adsorbate-free Mo (110) facet, Se atom (bonded to 4 Mo of the surface) of reacted H2Se (split into Se (on Mo) and 2 × H (on Mo)), adsorbate coverage of 0.89 per nm² by RPBE ΔSCF on r2SCAN+rVV10 geometries (remark: not checked against measurements; other products may be lower) -> core-level Se 3d5/2 binding-energy shift (relative to Se bonded to 2 H in gaseous H2Se, after adding the adsorbate-free surface's work function) -3.77 eV
clean NiSi(010) surface (indexed in Pnma with b as the shortest axis), Se atom (bonded to Si and 2 Ni of the surface) of reacted H2Se (split into Se (on Ni and Si) and 2 × H (on Si)), adsorbate coverage of 0.89 per nm² by RPBE ΔSCF on r2SCAN+rVV10 geometries (remark: not checked against measurements; the thin slab distorts; the surface is metastable, as it has a lower form; other products may be lower) -> core-level Se 3d5/2 binding-energy shift (relative to Se bonded to 2 H in gaseous H2Se, after adding the adsorbate-free surface's work function) -4.09 eV
bare Ru(0001), Se atom (bonded to 3 Ru of the surface) of reacted H2Se (split into Se (on Ru) and 2 × H (on Ru)), coverage 0.99 per nm² by r2SCAN ΔSCF on r2SCAN+rVV10 geometries (remark: not checked against measurements; other products may be lower) -> core-level Se 3d5/2 binding-energy shift (relative to Se bonded to 2 H in gaseous H2Se, after adding the adsorbate-free surface's work function) -3.56 eV, initial-state part of the Se 3d5/2 shift (relative to Se bonded to 2 H in gaseous H2Se, after adding the adsorbate-free surface's work function) 0.77 eV, final-state (screening) part of the Se 3d5/2 shift (relative to Se bonded to 2 H in gaseous H2Se, after adding the adsorbate-free surface's work function) -4.33 eV
(101) surface of α-cristobalite SiO2 with a single-silanol density of 4.9 nm⁻², Se atom (in Cl2HHfSe; bonded to H and Hf; accepting an H bond from O) of the adsorbed product of the step O-HfCl3* + H2Se → O-HfCl2(SeH)* + HCl (earlier: HfCl4 binds at O-H and loses Cl as HCl), adsorbate coverage of 0.61 per nm² by r2SCAN ΔSCF on r2SCAN+rVV10 geometries (remark: not checked against measurements; the product may have lower forms) -> core-level Se 3d5/2 binding-energy shift (relative to Se bonded to 2 H in gaseous H2Se) -2.10 eV, initial-state part of the Se 3d5/2 shift (relative to Se bonded to 2 H in gaseous H2Se) -0.40 eV, final-state (screening) part of the Se 3d5/2 shift (relative to Se bonded to 2 H in gaseous H2Se) -1.70 eV
(0001) surface of β-Si3N4 with NH2 and NH coverages of 6.0 and 6.0 nm⁻², Se atom (in HSe, which has no bond to the surface; bonded to H; accepting 4 H bonds from N) of reacted H2Se (split into HSe (with no bond to the surface) and H (on N)), adsorbate coverage of 0.67 per nm² by PBEsol ΔSCF on r2SCAN+rVV10 geometries (remark: not checked against measurements; other products may be lower) -> core-level Se 3d5/2 binding-energy shift (relative to Se bonded to 2 H in gaseous H2Se) -5.39 eV